First-principles data

compound & space group & system & functional & result \\
\hline
Ta6FeP2 & P-62m & +2.25% shear strain between [1-100] and [11-20] & HSE06 & N(E) within ~0.2 eV of E$_{F}$ 0.545 states/eV per atom; ΔE vs. the undeformed cell 2.600 meV/atom; shear stress component 2.416 GPa \\
KMnAs & P4/nmm & at 4.5 GPa & PBEsol+SOC & N(E) within ~0.2 eV of E$_{F}$ 0.540 states/eV per atom; largest single-site spin moment (m$_{max}$) 1.607 μ_B; maximum absolute m$_{orb}$ over all atomic sites 0.028 μ_B \\
Ti2Co2Ag & P4/mbm & on the lattice of Hf2Co2Ag & vdW-DF3-opt2 & N(E) within ~0.2 eV of E$_{F}$ 1.071 states/eV per atom \\
AgCu$_{2}$Sn$_{4}$ & C2/m & - & LDA & N(E) within ~0.2 eV of E$_{F}$ 0.367 states/eV per atom \\